* ordered CdS0.5Se0.5 (110) (No. 122), 4.2 Å film: r²SCAN VBM depth below vacuum 6.10 eV
* laurionite-type SrHOI (110), 9.2 Å film: r²SCAN+rVV10 VBM depth below vacuum 6.07 eV
* Ba2CrO3F (P4/nmm), (100) surface, 3.9 Å film: HISS VBM depth below vacuum 4.46 eV
* Pb4SnS2Se3 (11-20) (No. 166), 6.4 Å film: GGA-PBEsol VBM depth below vacuum 4.14 eV
* Cs2Zn2STe2 (110) (No. 12), 8.2 Å film: r²SCAN VBM depth below vacuum 3.98 eV
* CsTiTe2 (001) (No. 15), 11.8 Å film: BEEF-vdW VBM depth below vacuum 4.23 eV
* InGaSSe (Pmn21), (100) surface, 11.7 Å film: LDA VBM depth below vacuum 5.95 eV
* Ga2AlNAs2 (Cm), (010) surface, 7.5 Å film: HSE VBM depth below vacuum 5.64 eV
* K2PdS2 (100) (No. 55), 10.2 Å film: GGA-PBEsol VBM depth below vacuum 3.65 eV
* copper indium ditelluride (100) (No. 31), 6.6 Å film: LDA VBM depth below vacuum 4.93 eV
* CdHgZn3Te5 (010) (No. 8), 8.8 Å film: HSE12s VBM depth below vacuum 5.74 eV
* Rb2PdH4 (P42/mnm), (100) surface, 11.6 Å film: GGA-PBEsol VBM depth below vacuum 4.48 eV